First-principles data

Pd3AgCuAu3In4 [P3m1] by DFT (PBEsol) (remark: doubtful: the cell and its end members may not have kept one structure) -> formation energy referenced to the P3m1 phases of Pd3AgCu4In4 and Pd3AgAu4In4 -7.652 meV atom⁻¹